Computed values

An O atom (bonded to 1 In and 2 Ga at 1.83 to 2.14 Å) in a-InGaO (In:Ga = 1:2) (defect-free, melt-quenched sample 2) was studied in LAK on r2SCAN geometries (remark: such values missed their lab check; a learned potential made the glass), where its ¹⁷O C_Q equals 4.99 MHz.

Within HSE06 on r2SCAN geometries, an O atom (bonded to 1 In, 1 Ga and 2 Zn; 2.97 Å from the defect) at an O vacancy (charge 0; the missing O was bonded to 1 Ga and 3 Zn; nearest metals Zn at 1.4 Å, Ga at 1.6 Å, Zn at 2.0 Å, Zn at 2.0 Å and Ga at 3.1 Å) in a-InGaZnO (In:Ga:Zn = 1:3:2) (remark: such values missed their lab check; a learned potential made the glass) is found to have a ¹⁷O C_Q of -3.02 MHz.

An O atom (bonded to 1 In and 2 Ga; 2.97 Å from the defect) at interstitial H (charge +1; as a hydroxyl; nearest metals Ga at 2.4 Å, Ga at 2.5 Å, In at 2.7 Å, Ga at 2.8 Å and Ga at 3.0 Å) in a-InGaO (In:Ga = 1:5) was studied in HSE06 on r2SCAN geometries (remark: such values missed their lab check; a learned potential made the glass), where its ¹⁷O C_Q equals 5.80 MHz.

An O atom (bonded to 2 In and 2 Ga at 1.84 to 2.59 Å) in amorphous In-Ga oxide (In:Ga = 2:1) (defect-free, quenched sample 2) was studied in r2SCAN with semicore states (remark: such values missed their lab check; a learned potential made the glass), where its ¹⁷O C_Q equals 4.02 MHz.